Calculated properties

P impurity at the fcc Cu Σ9 (221)[1-10] symmetric tilt GB, substituting for Cu, 2.61 solute atoms per nm²
functional: r2SCAN meta-GGA
d_min(P-Cu): 2.29 Å
P solute Bader net charge: -0.59 e
dilation normal to the GB plane relative to the clean GB: -0.04 Å